Crystal  Symmetry  System  Method  Remark  Calculated E_gap [eV]  observed
wolframite InNbO₄  -  +1.5% [010] uniaxial strain, lateral dimensions fixed  GW (G0W0 from HSE06)  -  5.16  -
TiIrCu₄  F-43m, cubic  -  r2SCAN+rVV10+SOC  -  0.00  -
Ti₃Mo₃CN₂  P31m, trigonal  -  r2SCAN+D3(BJ)-ATM  -  0.00  -
Ge2TiSiO8  Pmmm  -  DFT-HSE06  -  2.99  -
CaMgZn₂Se₄  P1, triclinic  -  DFT-PBEsol  doubtful: a label or description may not fit the structure that was computed  1.41  -
CrHfF₆  I4/mmm, tetragonal  ISPIN = 1  PBEsol+U  -  0.00  -
BaPdPO₆  P312, trigonal  -  DFT-PBEsol  -  0.00  -
TaAl₂O₄  Imma, orthorhombic  lattice parameters set to TaGa₂O₄ values  DFT-HSE06  -  0.00  -
Y₄SnSbS₂  P2/m, monoclinic  (010) plane strained biaxially by -1.6%  AM05  -  0.00  -
Sr₂LaRuO₆  P-1, triclinic  lattice parameters set to Ba₂LaRuO₆ values  vdW-DF-cx  doubtful: the gap is so narrow that the bands may be crossed or inverted  0.11  -
chalcopyrite ZnGeP₂  -  -  GLLB-SC  -  2.06  band gap = 2.1 eV (chalcopyrite)
Pt2In  P63/mmc  at 15 GPa  DFT-r2SCAN  -  0.00  -
Ca5Au4Mg  P4/mmm  -2.4% uniaxial strain along [001]  DFT-HSE06  -  0.00  -
Y₂Al₃Si₂  C2/m, monoclinic  (100) plane strained biaxially by -3.6%  HISS  -  0.00  -
Si₂Te₃  P-31m, trigonal  -  SCAN  -  0.00  Si2Te3 (P-31c): band gap = 2.2 eV
ordered Ba₂.₅Sr₀.₅Ti₂O₇  Amm2, orthorhombic  3 GPa  DFT-HSE06  -  3.43  -